{"compound": "InGaZnO4", "space_group": "P2/m", "system": "Ag on Ga's site, Ga and Zn ordered in rows, charge +1, spin 1/2, about Cs symmetry, nucleus: O with 2 Ga at 1.89 to 1.91 Å and 1 Zn at 2.02 Å, 2.62 Å from the atom with the most spin, mean of 2 alike", "method": "HSE", "¹⁷O A_iso [MHz]": -3.35, "anisotropic ¹⁷O hyperfine coupling constant b (A∥ = a + 2b) [MHz]": -5.66, "eQV_zz/h at the ¹⁷O nucleus [MHz]": 4.80, "EFG asymmetry parameter η": 0.58, "N↑ − N↓ in the atom's Voronoi cell [electrons]": 0.029, "l = 0 projected spin population in the atom's PAW sphere [electrons]": 0.001}
{"compound": "monoclinic HfO2", "space_group": "P21/c", "system": "Ru on Hf's site, charge 0, spin 1, about C1 symmetry, nucleus: O with 1 Ru at 2.11 Å and 3 Hf at 2.15 to 2.27 Å, 2.11 Å from the atom with the most spin", "method": "HSE", "¹⁷O A_iso [MHz]": -6.48, "anisotropic ¹⁷O hyperfine coupling constant b (A∥ = a + 2b) [MHz]": 2.42, "eQV_zz/h at the ¹⁷O nucleus [MHz]": -2.77, "EFG asymmetry parameter η": 0.38, "N↑ − N↓ in the atom's Voronoi cell [electrons]": 0.048, "l = 0 projected spin population in the atom's PAW sphere [electrons]": 0.002}
{"compound": "alpha-quartz SiO2", "system": "substitutional N on the O site adjacent to substitutional N on the O site, charge +1, spin 1/2, about C1 symmetry, nucleus: O with 2 Si at 1.59 to 1.64 Å, 3.59 Å from the atom with the most spin", "method": "HSE", "¹⁷O A_iso [MHz]": -13.6, "anisotropic ¹⁷O hyperfine coupling constant b (A∥ = a + 2b) [MHz]": -2.03, "eQV_zz/h at the ¹⁷O nucleus [MHz]": -5.59, "EFG asymmetry parameter η": 0.23, "N↑ − N↓ in the atom's Voronoi cell [electrons]": 0.012, "l = 0 projected spin population in the atom's PAW sphere [electrons]": 0.002}
{"compound": "θ-Al2O3", "system": "Al monovacancy adjacent to an O monovacancy, charge 0, spin 1/2, on the Al site with 4 O at a mean 1.77 Å and the O site with 3 Al at a mean 1.83 Å, about Cs symmetry, nucleus: O with 4 Al at 1.81 to 2.03 Å, 2.61 Å from the atom with the most spin, mean of 2 alike", "method": "HSE", "¹⁷O A_iso [MHz]": -7.38, "anisotropic ¹⁷O hyperfine coupling constant b (A∥ = a + 2b) [MHz]": -5.52, "eQV_zz/h at the ¹⁷O nucleus [MHz]": -0.99, "EFG asymmetry parameter η": 0.61, "N↑ − N↓ in the atom's Voronoi cell [electrons]": 0.029, "l = 0 projected spin population in the atom's PAW sphere [electrons]": 0.001}
{"compound": "HfZrO4", "space_group": "Pc, #7", "system": "substitutional N on the O site adjacent to an O monovacancy, polar orthorhombic phase, Hf and Zr in alternate (001) planes, charge 0, spin 1/2, on the O site with 1 Hf and 2 Zr at a mean 2.11 Å and the O site with 2 Hf and 2 Zr at a mean 2.19 Å, about C1 symmetry, nucleus: O with 2 Zr at 2.14 to 2.16 Å and 2 Hf at 2.14 to 2.28 Å, 2.16 Å from the atom with the most spin", "method": "HSE", "¹⁷O A_iso [MHz]": -15.0, "anisotropic ¹⁷O hyperfine coupling constant b (A∥ = a + 2b) [MHz]": -2.11, "eQV_zz/h at the ¹⁷O nucleus [MHz]": -1.18, "EFG asymmetry parameter η": 0.82, "N↑ − N↓ in the atom's Voronoi cell [electrons]": 0.015, "l = 0 projected spin population in the atom's PAW sphere [electrons]": 0.002}
{"compound": "monoclinic ZrO2", "system": "substitutional Cu on the Zr site, charge -2, spin 1/2, about C1 symmetry, nucleus: O with 1 Cu at 1.91 Å and 2 Zr at 1.99 to 2.11 Å, 1.91 Å from the atom with the most spin", "method": "r2SCAN on HSE06 geometries", "remark": "in a test radical the isotropic part was over 25% off the all-electron value", "¹⁷O A_iso [MHz]": -45.7, "anisotropic ¹⁷O hyperfine coupling constant b (A∥ = a + 2b) [MHz]": -12.3}
{"compound": "wurtzite ZnO", "system": "N at an interstitial site, charge +1, spin 1, about Cs symmetry, nucleus: O with 4 Zn at 1.92 to 1.98 Å, 2.95 Å from the atom with the most spin, mean of 2 alike", "method": "PBEsol on HSE06 geometries", "¹⁷O A_iso [MHz]": -5.44, "anisotropic ¹⁷O hyperfine coupling constant b (A∥ = a + 2b) [MHz]": -2.63, "eQV_zz/h at the ¹⁷O nucleus [MHz]": -0.91, "N↑ − N↓ in the atom's Voronoi cell [electrons]": 0.031}